Simulation summary

## CH3NC(CH3)NCH2/θ-CuAl2(001) (Al-terminated)
rev-vdW-DF2 results
zero-point energy change on adsorption: 0.07 eV
net Bader charge on the adsorbate: -1.77 e
work function change on adsorption (one adsorbate per 1.46 nm²): -0.84 eV
highest harmonic wavenumber of the adsorbate: 3071 cm-1

## Si-N bond scission by aqueous H3PO4 in Si(NH2)2F-NHSiH3 (a model cluster for Si3N4), 1 further explicit water, etchant at 1 mol/L, associative path
LC-ωPBE-D3(BJ)/SMD//B3LYP-D4 results
remark: this method missed its lab check; in ωB97M-V/SMD it lies below a neighboring minimum, so is no barrier from that side
Gibbs energy of the fourth transition state relative to the separated reactants (H transfer, 25 °C): -85.1 kJ/mol
Gibbs energy of the fifth transition state relative to the separated reactants (H transfer, 25 °C): -89.4 kJ/mol